Calculations on a substitutional Fe atom in C [Fd-3m, #227] (charge +1, spin 1/2, about D2d symmetry, nucleus: Fe with 4 C at 1.75 Å, part of the defect and with the most spin) with HSE06 (remark: transition-metal guests' couplings missed their lab check; the orbital term is left out, and may be large) yield a ⁵⁷Fe hyperfine coupling constant A_1 (principal values A_1, A_2, A_3 in order of increasing magnitude) of -21.4 MHz, a ⁵⁷Fe principal HFCC (middle of the three by magnitude) of -21.4 MHz, a principal ⁵⁷Fe hyperfine coupling constant of largest magnitude of 42.4 MHz and a core-electron contribution to the iron-57 contact hyperfine constant of -39.5 MHz.